Compound & Symmetry & System & Theory & Result \\
\hline
UCdO$_{4}$ & Cmmm, no. 65 & - & rev-vdW-DF2 & computed largest energy gap near the Fermi level 1.974 eV; computed electronic gap between occupied and empty levels 1.974 eV \\
Na2LiRhH6 & Fm-3m & Pb substituting for Li, 1 in 4 & HSE06 & computed largest energy gap near the Fermi level 0.963 eV; computed electronic gap between occupied and empty levels 0.000 eV; net spin magnetisation per cell 1 Bohr magnetons; largest on-site spin moment 0.234 Bohr magnetons \\
Cs$_{2}$LiTlCl$_{6}$ & Fm$\bar{3}$m, no. 225 & Pb-on-Li substitution, 1 in 4 & SG4 & computed largest energy gap near the Fermi level 1.800 eV; computed electronic gap between occupied and empty levels 0.000 eV \\
β-molybdenum disilicide & P6$_{2}$22, no. 180 & - & M05-2X & computed largest energy gap near the Fermi level 2.887 eV; computed electronic gap between occupied and empty levels 2.887 eV \\
LaAuS$_{2}$ & Pnnm, no. 58 & Te-on-S substitution, 1 in 16 & r2SCAN+D4+SOC & computed largest energy gap near the Fermi level 1.438 eV; computed electronic gap between occupied and empty levels 1.438 eV \\
Sc$_{7}$CoCl$_{12}$ & R$\bar{3}$, no. 148 & - & HSE06 & computed largest energy gap near the Fermi level 0.818 eV; computed electronic gap between occupied and empty levels 0.818 eV \\
GeSb$_{4}$Se$_{7}$ & P$\bar{3}$m1, no. 164 & - & r2SCAN & computed largest energy gap near the Fermi level 0.250 eV; computed electronic gap between occupied and empty levels 0.250 eV \\
Ga$_{2}$Te$_{2}$BrI & Cm, no. 8 & neutral Br vacancy defect, 36-atom cell & HSE06+D3(BJ) & computed largest energy gap near the Fermi level 1.212 eV; computed electronic gap between occupied and empty levels 1.212 eV; net spin magnetisation per cell 1 Bohr magnetons; largest on-site spin moment 0.254 Bohr magnetons \\